Simulation summary

formula	space group	case	theory	remark	ΔE_sub [eV]
tetragonal LaC2	I4/mmm	N substituting for C, 1 in 16	AM05	doubtful: it includes the strain energy of another functional's geometry	-1.98
trigonal GaAlAsSb	P3m1, no. 156	Sn replacing Ga, 1 in 9	SevenNet-l3i5 (machine-learned potential)	-	0.44
hafnon (HfSiO4)	-	Sb replacing Si, 1 in 8	PBE	-	7.61
rhombohedral VO	R-3m, no. 166	Cr replacing vanadium, 1 in 16	PBE	-	1.02
rock salt TaC	-	P replacing C, 1 in 16	PBE	doubtful: it includes the strain energy of another functional's geometry	1.84
NbWS4	P-6m2	Sb substituting for Nb, 1 in 4	PET-OMat-S (machine-learned potential)	doubtful: it includes the strain energy of another functional's geometry	4.88
monoclinic Ge3Si7	Cm, no. 8	Sb replacing Ge (site 2 of 2), 1 in 9	PBE	-	1.07
trigonal Sn2Ge3Si3	P3m1, no. 156	As replacing Ge (site 3 of 3), 1 in 12	PET-OMat-S (machine-learned potential)	-	-0.12
tetragonal ZnSnSb2	I-42d, no. 122	In replacing Sn, 1 in 8	PBEsol	-	-0.01
monoclinic HfZr2TiSi4	Pm, no. 6	Mn replacing Zr (site 1 of 2), 1 in 8	PBE	-	2.26
WMoTe4	P-6m2	As substituting for Te (next to 3 Mo), 1 in 16	MACE-MPA-0 (machine-learned potential)	doubtful: it includes the strain energy of another functional's geometry	0.72
rhombohedral InGa2AlO6	R3, no. 146	Zn replacing In, 1 in 4	PBE	-	2.05
hexagonal WMoS2Se2	P-6m2, no. 187	Nb replacing W, 1 in 4	PET-OMat-S+D3(BJ) (machine-learned potential)	-	-0.80
half-Heusler MgCuSn	-	Al replacing Mg, 1 in 8	MACE-MPA-0 (machine-learned potential)	-	0.39
trigonal NbWSe4	P-3m1, no. 164	Cl replacing Se (site 4 of 4), 1 in 24	PBE+D3(BJ)	-	-1.02
trigonal TaWSSe3	P3m1, no. 156	Fe replacing W, 1 in 4	r²SCAN	doubtful: it includes the strain energy of another functional's geometry	2.38
L12 PtNi3	Pm-3m	Pd substituting for Pt, 1 in 8	PBE	-	0.37
SnHgSeTe	Pm	Al substituting for Hg (next to 1 Se and 5 Te), under -1.6% of biaxial strain in the (100) plane ({100} on the underlying tetragonal axes), 1 in 8	PET-OMat-S (machine-learned potential)	doubtful: it includes the strain energy of another functional's geometry	-0.85
tetragonal TaMoCuAl5	P4/mmm, no. 123	Ga replacing Al (next to 6 Al, 2 Cu, 2 Mo and 2 Ta), 1 in 20	PET-OMAD-S (machine-learned potential)	-	0.13
Hg3Zn3Se3Te2S	P31m	B substituting for Zn, 1 in 9	r2SCAN+SOC	doubtful: it includes the strain energy of another functional's geometry	3.36
orthorhombic TiB	Pnma, no. 62	Sc replacing Ti, 1 in 16	PBEsol	-	1.14
rhombohedral GaAlNAs	R3m, no. 160	Si replacing Ga, 1 in 7	PBE	doubtful	-0.06
tetragonal ZrTiO4	I-4m2, no. 119	Sb replacing Ti, 1 in 5	PBEsol	doubtful: it includes the strain energy of another functional's geometry	6.83
zinc-blende GaP	F-43m	Pb substituting for Ga, 1 in 16	PBE	-	2.33
HfNiSn half-Heusler	-	Sb replacing Sn, 1 in 8	RPBE	doubtful: it includes the strain energy of another functional's geometry	0.01
tetragonal MgAg	P4/mmm, no. 123	Cd replacing Ag, under +1.5% of biaxial strain in the (001) plane, 1 in 16	PET-OMat-S (machine-learned potential)	-	0.27
HfZrNbN3	C2	C substituting for N (site 1 of 3), 1 in 15	PBEsol	doubtful: it includes the strain energy of another functional's geometry	1.90
triclinic YScAlN3	P1, no. 1	Ti replacing Sc (site 2 of 2), 1 in 4	SevenNet-l3i5+D3(BJ) (machine-learned potential)	-	0.66
MoSSe	P-6m2	Nb substituting for Mo (next to 6 S), 1 in 8	r2SCAN+rVV10	doubtful: it includes the strain energy of another functional's geometry	-0.81
2H-WSe2	P63/mmc	Cl substituting for Se, 1 in 16	LDA	doubtful: it includes the strain energy of another functional's geometry	0.67
tetragonal Ta3TiC4	P4/mmm, no. 123	vanadium replacing Ti, 1 in 4	PBEsol	-	1.32
HfTaAlC	P-3m1	O substituting for C (next to 6 Ta), 1 in 8	PBE	doubtful	-0.50